Computed values

LAK on r2SCAN geometries predicts that an O atom (of a hydroxyl; neighbours Zn at 1.97 Å (which has 4 O), In at 2.19 Å (5 O), In at 2.43 Å (4 O); H at 0.981 Å; 0.98 Å from the defect) at interstitial H (charge -1; as a hydroxyl; nearest metals Zn at 2.4 Å, In at 2.5 Å, In at 2.5 Å, In at 2.6 Å and Ga at 2.9 Å) in low-density a-InGaZnO₄ (ρ = 5.53 g/cm³) (remark: such values missed their lab check; a learned potential made the glass; it may ionize in a larger cell; metals trap two of the electrons, and in HSE06 such forms are almost never as stable as charge +1; the sign means little, as η is near 1) has a quadrupole coupling C_Q of ¹⁷O of -5.13 MHz and a field-gradient asymmetry η of 0.77.